Simulation summary

ordered Ge0.375Si0.625 (#6), neutral Si vacancy (site 4 of 5), 32 atoms per supercell by DFT (PBE) -> mean outward shift of the defect site's first shell of neighbours -0.156 Å, largest shift of a host atom 0.354 Å